Relaxed structures from a DFT study of the reaction As-As + HCl → As-Cl + H-As of one molecule with one As-As bond in amorphous As2Se3

They can include metastable forms, forms that only their symmetry keeps from distorting, and reference structures, such as a clean host or a free molecule. Many lattices were held, and may come from another functional. Learned potentials proposed many of the starting structures, and made any amorphous part.

A cell of the film with the gas or its products, at a minimum along the reaction's path (42 As, 1 Cl, 1 H and 63 Se atoms), relaxed in r2SCAN+rVV10:
107
Lattice="14.9012 -0.2211 -0.0206 -0.2177 14.3998 -0.0265 -0.032 -0.0269 14.0221" pbc="T T T"
Se 13.016 8.61 -0.032
Se 4.948 13.412 -0.007
As 10.89 9.814 0.154
Se 1.699 12.191 0.284
As 12.231 3.774 0.425
As 5.507 6.159 0.506
As 4.572 1.397 0.723
As 1.023 0.712 1.048
As 1.952 4.326 0.982
As 9.22 5.397 1.054
Se 1.143 6.591 1.517
Se 13.507 12.002 1.784
Se 6.239 10.695 1.858
Se 0.386 2.907 2.1
Se 9.429 7.555 2.154
Se 8.417 2.427 2.355
Se 3.96 3.949 2.387
As 3.884 10.424 2.405
As 8.617 12.631 2.466
Se 3.394 0.189 2.755
As 7.111 7.516 2.792
As 14.667 10.12 2.814
Se 10.789 13.77 2.756
As 6.636 1.005 3.047
Se 12.554 9.018 3.102
As 10.618 2.608 3.448
Se 4.002 8.265 3.494
As 13.152 6.696 3.569
Se 0.643 7.044 3.775
Se 9.243 10.683 3.786
As 7.033 9.746 3.926
As 3.328 2.211 4.011
Se 14.756 0.231 4.308
Se 7.337 13.576 4.259
Se 13.556 3.584 4.596
Se 3.764 11.506 4.578
Se 10.817 0.587 4.787
As 7.363 5.954 4.754
Se 5.575 2.047 4.956
Se 10.05 4.317 5.026
Se 0.187 11.424 4.96
As 13.21 12.734 5.027
Se 5.2 6.291 5.719
As 4.223 9.395 5.672
Se 12.747 6.795 5.946
Se 8.891 7.506 5.899
As 13.828 1.637 5.982
As 12.139 4.514 6.283
Se 1.971 9.197 6.569
Se 12.162 9.921 6.568
Se 1.164 2.418 6.906
As 8.526 0.885 7.126
Se 2.087 5.588 7.114
Se 2.339 13.572 7.07
As 5.041 4.3 7.168
Se 7.41 3.78 7.325
Se 5.643 12.019 7.421
Se 13.255 13.311 7.394
Se 9.164 13.012 7.514
Se 10.366 2.163 8.017
As 7.766 7.688 8.02
As 13.782 10.983 8.009
As 0.52 4.232 8.353
As 2.155 7.65 8.419
H 5.475 10.227 8.478
As 11.224 8.992 8.607
Se 8.915 9.726 8.636
As 1.303 0.317 8.799
As 3.873 12.899 8.786
Se 14.705 7.591 8.908
Se 7.072 0.711 9.085
As 7.378 12.762 9.061
Cl 5.192 9.127 9.223
Se 5.141 5.277 9.36
Se 3.128 1.74 9.65
Se 8.91 6.28 9.617
As 7.392 4.4 9.678
As 2.59 10.96 9.716
Se 12.285 10.731 9.906
As 10.917 0.945 10.037
Se 13.253 1.544 9.959
Se 1.627 3.392 10.368
Se 0.917 12.565 10.366
As 12.737 3.79 10.758
As 0.186 8.76 11.144
As 10.407 2.99 11.44
Se 4.053 11.048 11.683
As 9.269 12.126 11.732
As 3.759 7.417 11.821
Se 13.014 7.581 11.848
As 6.373 0.027 12.058
Se 1.415 6.946 12.181
Se 9.842 8.846 12.219
As 2.94 13.057 12.478
Se 4.328 5.195 12.55
Se 7.993 10.239 12.596
Se 6.207 2.23 12.778
Se 13.949 3.769 12.818
Se 8.339 13.994 12.953
Se 14.131 0.055 13.333
Se 2.506 1.606 13.42
Se 7.541 5.729 13.358
Se 11.07 12.135 13.369
Se 10.883 1.956 13.532
Se 10.963 5.592 13.476
As 14.256 12.092 13.472
Se 4.788 8.375 13.812

A cell of the film with the gas or its products, at a minimum along the reaction's path (42 As, 1 Cl, 1 H and 63 Se atoms), relaxed in r2SCAN+rVV10:
107
Lattice="14.9012 -0.2211 -0.0206 -0.2177 14.3998 -0.0265 -0.032 -0.0269 14.0221" pbc="T T T"
Se 13.035 8.591 -0.018
Se 5.006 13.456 0.021
Se 1.752 12.198 0.102
As 10.917 9.806 0.166
As 12.259 3.771 0.426
As 5.51 6.111 0.558
As 4.603 1.383 0.672
As 1.059 0.667 1.008
As 1.969 4.3 1.011
As 9.276 5.392 1.138
Se 1.129 6.563 1.528
Se 13.616 11.998 1.747
Se 6.209 10.693 1.864
Se 0.4 2.846 2.085
Se 9.429 7.57 2.212
Se 8.407 2.474 2.344
As 3.862 10.422 2.427
As 8.647 12.618 2.396
Se 3.93 3.958 2.47
Se 3.44 0.154 2.712
Se 10.812 13.765 2.687
As 7.108 7.503 2.834
As 14.703 10.085 2.797
As 6.643 1.022 3.014
Se 12.573 9.019 3.092
As 10.609 2.646 3.427
Se 3.981 8.273 3.533
As 13.148 6.687 3.56
Se 0.635 7.021 3.786
Se 9.234 10.69 3.778
As 7.022 9.758 3.929
As 3.334 2.146 4.016
Se 7.382 13.585 4.183
Se 14.767 0.189 4.285
Se 13.564 3.557 4.572
Se 3.749 11.508 4.603
Se 10.835 0.593 4.709
As 7.349 5.963 4.821
Se 5.595 2.02 4.956
Se 0.171 11.371 4.962
As 13.211 12.705 5.014
Se 10.04 4.268 5.093
Se 5.168 6.287 5.747
As 4.247 9.402 5.709
Se 12.726 6.779 5.933
As 13.877 1.615 5.971
Se 8.818 7.539 6.006
As 12.174 4.486 6.279
Se 12.081 9.899 6.567
Se 2.006 9.218 6.668
Se 1.202 2.367 6.874
Se 2.364 13.581 6.989
As 8.601 0.917 7.122
Se 2.05 5.538 7.094
Se 5.846 12.234 7.065
As 4.996 4.269 7.156
Se 7.37 3.814 7.42
Se 13.309 13.254 7.384
Se 9.316 13.066 7.471
Se 10.425 2.193 8.023
As 13.733 10.906 7.996
As 7.589 7.828 8.058
As 0.53 4.127 8.347
As 2.146 7.569 8.437
As 4.215 13.224 8.369
As 11.139 8.979 8.613
Se 8.854 9.793 8.678
As 1.353 0.09 8.947
Se 14.697 7.541 8.925
H 3.537 11.653 8.886
As 7.481 12.706 8.931
Se 7.217 0.674 9.125
Cl 5.016 9.344 9.105
Se 4.957 5.241 9.354
Se 3.145 1.629 9.686
Se 8.629 6.443 9.737
As 7.227 4.478 9.759
As 3.108 10.416 9.867
Se 12.233 10.702 9.902
As 10.95 0.95 10.037
Se 13.293 1.533 9.961
Se 1.647 3.299 10.362
Se 1.126 12.455 10.378
As 12.768 3.779 10.753
As 0.221 8.691 11.161
As 10.434 2.991 11.435
As 9.282 12.103 11.731
As 3.795 7.377 11.845
Se 4.329 11.103 11.781
Se 13.03 7.562 11.86
As 6.393 -0.03 12.074
Se 1.448 6.866 12.184
Se 9.833 8.814 12.262
As 2.93 13.071 12.255
Se 4.404 5.159 12.545
Se 8.006 10.232 12.639
Se 6.226 2.201 12.715
Se 13.973 3.766 12.817
Se 8.391 13.99 12.933
Se 14.118 0.041 13.341
Se 11.101 12.115 13.348
Se 2.516 1.587 13.378
As 14.276 12.081 13.399
Se 10.907 1.958 13.527
Se 7.563 5.649 13.46
Se 10.972 5.594 13.506
Se 4.809 8.326 13.847

A cell of the film after the reaction (42 As, 1 Cl, 1 H and 63 Se atoms), relaxed in r2SCAN+rVV10:
107
Lattice="14.9012 -0.2211 -0.0206 -0.2177 14.3998 -0.0265 -0.032 -0.0269 14.0221" pbc="T T T"
Se 13.034 8.584 -0.012
Se 5.021 13.454 0.016
Se 1.797 12.172 0.093
As 10.92 9.806 0.177
As 12.268 3.81 0.409
As 5.503 6.183 0.555
As 4.612 1.393 0.7
As 1.069 0.675 1.01
As 1.947 4.299 0.977
As 9.254 5.416 1.11
Se 1.12 6.559 1.523
Se 13.654 12.01 1.749
Se 6.224 10.692 1.882
Se 0.393 2.844 2.076
Se 9.439 7.581 2.206
Se 8.47 2.419 2.293
Se 3.94 3.958 2.397
As 8.655 12.613 2.418
As 3.88 10.444 2.455
Se 3.448 0.169 2.739
Se 10.834 13.739 2.713
As 7.121 7.519 2.838
As 14.711 10.086 2.812
As 6.669 1.034 2.988
Se 12.572 9.032 3.095
As 10.645 2.601 3.431
As 13.126 6.689 3.543
Se 3.972 8.274 3.523
Se 0.614 6.993 3.784
Se 9.24 10.699 3.814
As 3.368 2.185 4.003
As 7.034 9.761 3.956
Se 7.381 13.601 4.187
Se 14.82 0.191 4.335
Se 13.568 3.549 4.586
Se 3.801 11.501 4.645
Se 10.852 0.559 4.739
As 7.356 5.969 4.82
Se 5.638 2.082 4.91
Se 0.197 11.37 4.971
As 13.241 12.713 5.034
Se 10.039 4.254 5.054
Se 5.152 6.255 5.706
As 4.279 9.362 5.709
Se 12.7 6.777 5.915
As 13.884 1.618 5.995
Se 8.793 7.565 6.008
As 12.152 4.483 6.27
Se 12.092 9.898 6.589
Se 2.033 9.213 6.669
Se 1.211 2.386 6.885
Se 2.316 13.617 7.01
Se 2.066 5.557 7.118
Se 5.905 12.233 7.117
As 8.527 0.911 7.166
As 5.021 4.273 7.173
Se 7.4 3.823 7.395
Se 13.258 13.266 7.405
Se 9.184 13.03 7.514
Se 10.401 2.149 8.025
As 13.739 10.933 8.007
As 7.612 7.818 8.099
As 3.904 12.467 8.312
As 0.546 4.147 8.367
As 2.153 7.584 8.462
As 11.156 8.986 8.643
Se 8.867 9.793 8.695
Se 14.696 7.558 8.917
As 1.372 0.154 8.962
As 7.381 12.752 9.041
Cl 5.012 9.318 9.089
Se 7.154 0.721 9.183
Se 5.024 5.263 9.36
H 4.318 13.488 9.365
Se 3.18 1.684 9.66
As 7.287 4.462 9.744
Se 8.709 6.411 9.726
As 3.091 10.554 9.744
Se 12.254 10.716 9.922
As 10.937 0.928 10.05
Se 13.274 1.524 9.967
Se 1.175 12.483 10.348
Se 1.67 3.318 10.381
As 12.738 3.776 10.732
As 0.194 8.733 11.147
As 10.419 2.973 11.446
Se 4.365 11.162 11.666
As 3.782 7.416 11.831
As 9.297 12.126 11.764
Se 13.021 7.574 11.857
As 6.442 0.028 12.11
Se 1.434 6.93 12.193
Se 9.84 8.835 12.259
As 2.983 13.104 12.286
Se 4.357 5.204 12.58
Se 8.016 10.253 12.656
Se 6.264 2.247 12.791
Se 13.966 3.802 12.783
Se 8.419 14.007 12.991
Se 14.158 0.024 13.321
Se 2.537 1.595 13.386
Se 7.546 5.719 13.434
Se 11.124 12.119 13.371
As 14.315 12.063 13.404
Se 10.935 1.967 13.541
Se 10.949 5.603 13.473
Se 4.801 8.393 13.822
